Relaxed structures from a DFT study of the etch step *HfF5 + HF(g) → *HfF5-F + H (on 1 O) (HF splitting its H-F bond) on amorphous HfO2 with 6.7 F per nm²

They can include metastable forms and reference structures, such as a clean host or a free molecule. Learned potentials proposed many of the starting structures, and made any amorphous part.

A slab (F9H7Hf28O55), relaxed in r2SCAN+rVV10 with the first 49 atoms held:
99
Lattice="11.0452 0 0 -0.3012 10.8186 0 0 0 27.5" pbc="T T F"
H 3.936 6.808 6
O 4.147 7.473 6.655
H 0.503 1.544 7.021
H 2.618 3.776 7.005
O 1.034 0.885 7.479
O 1.971 3.436 7.627
H 6.892 8.544 7.691
O 1.544 9.102 7.869
O 9.528 8.735 8.066
Hf 3.057 7.979 8.209
H 4.377 10.627 8.22
O 2.018 6.307 8.3
O 4.565 9.685 8.312
O 6.901 8.257 8.61
Hf -0.088 9.996 8.559
O 10.165 4.413 8.75
Hf 2.333 1.742 8.914
O 4.261 1.958 8.916
Hf 1.026 4.792 8.981
H 6.879 6.044 8.958
O 9.872 0.572 9.287
O 6.962 5.309 9.578
O 7.571 2.533 9.751
Hf 8.725 8.243 9.782
O 1.72 0.124 9.932
Hf 5.617 9.168 10.042
O 1.548 3.061 10.13
Hf 8.717 4.309 10.109
O 3.958 7.954 10.117
Hf 5.618 2.347 10.356
O 9.403 6.454 10.389
O 10.53 9.066 10.431
O 5.564 0.263 10.567
Hf 8.797 1.012 10.78
O 7.66 9.826 10.836
O 0.983 5.385 10.872
O 5.046 4.194 10.951
O 6.887 7.56 10.973
O 9.74 2.813 11.215
Hf 6.206 5.764 11.69
O 1.466 8.172 11.661
Hf 0.733 10.249 11.7
Hf -0.152 6.857 11.828
Hf 0.517 3.438 11.92
O 7.726 4.499 11.956
O 4.279 2.079 12.061
O 6.846 1.814 12.203
Hf 3.387 7.977 12.179
O 5.192 9.052 12.168
O 9.94 0.183 12.27
O 0.97 1.494 12.349
O 4.178 6.145 12.358
Hf 5.151 0.319 12.646
O 10.302 5.041 12.609
O 2.77 10.194 12.582
Hf 7.388 8.71 12.748
Hf 4.04 3.963 12.815
O 9.402 8.115 12.825
O 2.054 4.092 13.192
O 6.85 6.842 13.385
O 6.692 10.464 13.528
Hf 7.389 3.18 13.608
O 5.782 4.404 13.646
O 0.407 9.89 13.731
O 0.407 6.851 13.936
Hf 10.732 1.058 13.997
O 2.978 8.091 14.236
O 8.795 1.775 14.338
O -0.04 3.14 14.251
O 4.438 0.14 14.55
O 3.815 2.755 14.559
Hf 10.31 5.13 14.594
O 8.326 4.733 14.726
Hf 10.124 8.609 14.779
Hf 2.221 10.104 14.759
O 7.852 8.66 14.923
O 1.535 1.171 15.014
O 6.413 1.944 15.026
Hf 1.922 3.299 15.132
Hf 7.782 0.236 15.194
Hf 7.487 6.582 15.23
O 3.332 5.199 15.399
Hf 1.922 6.845 15.405
O 9.506 10.512 15.359
O 9.479 6.812 15.619
O 0.858 5.016 15.843
F 5.472 7.093 15.793
Hf 4.629 1.605 15.927
O 0.954 8.608 15.863
F 3.056 10.802 16.638
F 6.417 0.16 16.726
F 2.841 2.55 16.847
F 6.766 5.446 16.815
Hf 4.635 5.52 16.85
F 5.125 3.523 16.945
F 3.154 7.069 17.083
F 2.96 4.726 18.316
F 4.88 5.963 18.773
H 3.477 5.213 18.962

A slab (F9H7Hf28O55), relaxed in r2SCAN+rVV10 with the first 49 atoms held:
99
Lattice="11.0452 0 0 -0.3012 10.8186 0 0 0 27.5" pbc="T T F"
H 3.936 6.808 6
O 4.147 7.473 6.655
H 0.503 1.544 7.021
H 2.618 3.776 7.005
O 1.034 0.885 7.479
O 1.971 3.436 7.627
H 6.892 8.544 7.691
O 1.544 9.102 7.869
O 9.528 8.735 8.066
Hf 3.057 7.979 8.209
H 4.377 10.627 8.22
O 2.018 6.307 8.3
O 4.565 9.685 8.312
O 6.901 8.257 8.61
Hf -0.088 9.996 8.559
O 10.165 4.413 8.75
Hf 2.333 1.742 8.914
O 4.261 1.958 8.916
Hf 1.026 4.792 8.981
H 6.879 6.044 8.958
O 9.872 0.572 9.287
O 6.962 5.309 9.578
O 7.571 2.533 9.751
Hf 8.725 8.243 9.782
O 1.72 0.124 9.932
Hf 5.617 9.168 10.042
O 1.548 3.061 10.13
Hf 8.717 4.309 10.109
O 3.958 7.954 10.117
Hf 5.618 2.347 10.356
O 9.403 6.454 10.389
O 10.53 9.066 10.431
O 5.564 0.263 10.567
Hf 8.797 1.012 10.78
O 7.66 9.826 10.836
O 0.983 5.385 10.872
O 5.046 4.194 10.951
O 6.887 7.56 10.973
O 9.74 2.813 11.215
Hf 6.206 5.764 11.69
O 1.466 8.172 11.661
Hf 0.733 10.249 11.7
Hf -0.152 6.857 11.828
Hf 0.517 3.438 11.92
O 7.726 4.499 11.956
O 4.279 2.079 12.061
O 6.846 1.814 12.203
Hf 3.387 7.977 12.179
O 5.192 9.052 12.168
O 9.935 0.181 12.27
O 0.962 1.496 12.35
O 4.174 6.145 12.358
Hf 5.148 0.319 12.646
O 10.312 5.042 12.636
O 2.767 10.202 12.574
Hf 4.046 3.967 12.821
O 9.411 8.107 12.833
Hf 7.391 8.706 12.755
O 2.053 4.078 13.186
O 6.848 6.839 13.39
O 6.694 10.462 13.53
Hf 7.393 3.179 13.608
O 5.791 4.404 13.641
O 0.4 9.89 13.726
Hf 10.722 1.05 13.994
O 0.43 6.823 13.954
O 3.004 8.12 14.223
O 8.796 1.77 14.336
O -0.035 3.139 14.275
O 4.441 0.144 14.548
O 3.827 2.746 14.557
Hf 10.324 5.121 14.629
O 8.347 4.729 14.721
Hf 10.126 8.606 14.79
Hf 2.22 10.118 14.759
O 7.852 8.653 14.927
O 1.537 1.165 14.997
O 6.422 1.95 15.034
Hf 1.936 3.263 15.107
Hf 7.777 0.234 15.198
Hf 7.473 6.567 15.24
O 3.312 5.223 15.346
Hf 1.971 6.874 15.366
O 9.503 10.508 15.361
O 9.479 6.806 15.627
F 5.487 7.093 15.829
O 0.964 8.624 15.846
Hf 4.64 1.599 15.942
O 0.873 4.979 15.962
F 3.055 10.797 16.632
F 6.393 0.161 16.718
F 2.816 2.508 16.831
F 6.73 5.385 16.78
Hf 4.587 5.521 16.897
F 5.058 3.507 16.962
F 3.187 7.165 17.012
H 1.765 4.89 17.283
F 2.519 4.867 17.911
F 4.797 5.869 18.753

A slab (F9H7Hf28O55), relaxed in r2SCAN+rVV10 with the first 49 atoms held:
99
Lattice="11.0452 0 0 -0.3012 10.8186 0 0 0 27.5" pbc="T T F"
H 3.936 6.808 6
O 4.147 7.473 6.655
H 0.503 1.544 7.021
H 2.618 3.776 7.005
O 1.034 0.885 7.479
O 1.971 3.436 7.627
H 6.892 8.544 7.691
O 1.544 9.102 7.869
O 9.528 8.735 8.066
Hf 3.057 7.979 8.209
H 4.377 10.627 8.22
O 2.018 6.307 8.3
O 4.565 9.685 8.312
O 6.901 8.257 8.61
Hf -0.088 9.996 8.559
O 10.165 4.413 8.75
Hf 2.333 1.742 8.914
O 4.261 1.958 8.916
Hf 1.026 4.792 8.981
H 6.879 6.044 8.958
O 9.872 0.572 9.287
O 6.962 5.309 9.578
O 7.571 2.533 9.751
Hf 8.725 8.243 9.782
O 1.72 0.124 9.932
Hf 5.617 9.168 10.042
O 1.548 3.061 10.13
Hf 8.717 4.309 10.109
O 3.958 7.954 10.117
Hf 5.618 2.347 10.356
O 9.403 6.454 10.389
O 10.53 9.066 10.431
O 5.564 0.263 10.567
Hf 8.797 1.012 10.78
O 7.66 9.826 10.836
O 0.983 5.385 10.872
O 5.046 4.194 10.951
O 6.887 7.56 10.973
O 9.74 2.813 11.215
Hf 6.206 5.764 11.69
O 1.466 8.172 11.661
Hf 0.733 10.249 11.7
Hf -0.152 6.857 11.828
Hf 0.517 3.438 11.92
O 7.726 4.499 11.956
O 4.279 2.079 12.061
O 6.846 1.814 12.203
Hf 3.387 7.977 12.179
O 5.192 9.052 12.168
O 9.935 0.182 12.269
O 0.973 1.488 12.343
O 4.193 6.15 12.363
Hf 5.155 0.318 12.647
O 10.295 5.051 12.605
O 2.777 10.193 12.581
Hf 7.401 8.706 12.74
Hf 4.04 3.963 12.804
O 9.419 8.132 12.817
O 2.059 4.082 13.174
O 6.942 6.817 13.353
O 6.694 10.455 13.529
Hf 7.389 3.184 13.604
O 5.776 4.406 13.66
O 0.41 9.902 13.73
Hf 10.725 1.06 13.989
O 0.409 6.86 13.962
O -0.053 3.136 14.201
O 2.902 8.09 14.239
O 8.791 1.782 14.334
O 3.809 2.759 14.547
O 4.438 0.145 14.552
Hf 10.307 5.13 14.588
O 8.317 4.721 14.776
Hf 10.12 8.623 14.774
Hf 2.226 10.098 14.753
O 7.865 8.656 14.92
O 1.522 1.185 15.027
O 6.41 1.934 15.004
Hf 1.904 3.28 15.105
Hf 7.779 0.245 15.189
Hf 7.519 6.589 15.229
O 3.28 5.206 15.38
O 9.499 10.524 15.356
Hf 1.852 6.891 15.514
F 5.485 7.018 15.506
O 9.508 6.819 15.627
O 0.847 4.97 15.802
Hf 4.63 1.623 15.917
O 0.925 8.666 15.887
F 3.355 0.031 16.641
F 6.426 0.176 16.733
Hf 4.619 5.547 16.693
F 5.215 3.583 16.822
F 3.478 7.324 16.837
F 2.877 2.644 16.856
F 6.756 5.707 16.983
F 1.408 6.487 17.875
H 2.202 6.105 18.246
F 3.67 5.371 18.395

A slab (F9H7Hf28O55), relaxed in r2SCAN+rVV10 with the first 49 atoms held:
99
Lattice="11.0452 0 0 -0.3012 10.8186 0 0 0 27.5" pbc="T T F"
H 3.936 6.808 6
O 4.147 7.473 6.655
H 0.503 1.544 7.021
H 2.618 3.776 7.005
O 1.034 0.885 7.479
O 1.971 3.436 7.627
H 6.892 8.544 7.691
O 1.544 9.102 7.869
O 9.528 8.735 8.066
Hf 3.057 7.979 8.209
H 4.377 10.627 8.22
O 2.018 6.307 8.3
O 4.565 9.685 8.312
O 6.901 8.257 8.61
Hf -0.088 9.996 8.559
O 10.165 4.413 8.75
Hf 2.333 1.742 8.914
O 4.261 1.958 8.916
Hf 1.026 4.792 8.981
H 6.879 6.044 8.958
O 9.872 0.572 9.287
O 6.962 5.309 9.578
O 7.571 2.533 9.751
Hf 8.725 8.243 9.782
O 1.72 0.124 9.932
Hf 5.617 9.168 10.042
O 1.548 3.061 10.13
Hf 8.717 4.309 10.109
O 3.958 7.954 10.117
Hf 5.618 2.347 10.356
O 9.403 6.454 10.389
O 10.53 9.066 10.431
O 5.564 0.263 10.567
Hf 8.797 1.012 10.78
O 7.66 9.826 10.836
O 0.983 5.385 10.872
O 5.046 4.194 10.951
O 6.887 7.56 10.973
O 9.74 2.813 11.215
Hf 6.206 5.764 11.69
O 1.466 8.172 11.661
Hf 0.733 10.249 11.7
Hf -0.152 6.857 11.828
Hf 0.517 3.438 11.92
O 7.726 4.499 11.956
O 4.279 2.079 12.061
O 6.846 1.814 12.203
Hf 3.387 7.977 12.179
O 5.192 9.052 12.168
O 9.942 0.186 12.269
O 0.973 1.497 12.355
O 4.178 6.145 12.359
O 10.3 5.042 12.612
O 2.767 10.194 12.583
Hf 5.158 0.322 12.65
Hf 7.388 8.704 12.747
Hf 4.038 3.962 12.813
O 9.403 8.118 12.823
O 2.051 4.1 13.195
O 6.857 6.836 13.386
O 6.699 10.459 13.52
Hf 7.389 3.179 13.608
O 5.779 4.397 13.645
O 0.407 9.893 13.733
O 0.401 6.855 13.937
Hf 10.729 1.058 14
O 2.979 8.093 14.236
O 8.795 1.774 14.343
O -0.046 3.14 14.253
O 3.798 2.739 14.545
O 4.439 0.125 14.552
Hf 10.305 5.131 14.597
O 8.32 4.731 14.738
Hf 10.119 8.607 14.777
Hf 2.223 10.107 14.758
O 7.851 8.661 14.923
O 1.53 1.176 15.03
O 6.404 1.917 14.987
Hf 1.916 3.291 15.129
Hf 7.78 0.23 15.19
Hf 7.475 6.584 15.241
O 3.356 5.196 15.398
Hf 1.919 6.852 15.403
O 9.506 10.51 15.36
O 9.475 6.814 15.623
O 0.868 5.02 15.835
F 5.476 7.103 15.777
Hf 4.632 1.612 15.919
O 0.957 8.609 15.864
F 3.353 0.018 16.644
F 6.426 0.177 16.732
F 5.195 3.508 16.83
Hf 4.62 5.501 16.843
F 2.857 2.627 16.864
F 6.765 5.466 16.855
F 3.121 7.045 17.093
F 3.918 5.06 18.609
F 5.352 6.999 18.599
H 4.755 6.514 19.15
